Computed values

Formula & Symmetry & Case & Theory & Remark & Result \\
\hline
hexagonal ZnO (zinc(II) oxide) & P6$_3$mc, #186 & wurtzite structure, in biaxial tension in (10-10), equal strains in the plane, free along its normal & HSE06 on r²SCAN geometries & not checked against measurements; in r2SCAN an instability sets in before the peak & theoretical biaxial strength estimated at the peak-stress strain from r2SCAN 22.5 GPa \\
AlAs & F-43m & in biaxial tension in (110), equal strains in the plane, free along its normal & r2SCAN & not checked against measurements & ideal biaxial tensile strength σ$_{id}$ (first peak in true stress) 14.2 GPa; biaxial engineering strain ε$_{peak}$ corresponding to the peak stress 18 %; ideal biaxial strength normalised to the biaxial modulus (σ$_{max}$/M) 0.088 \\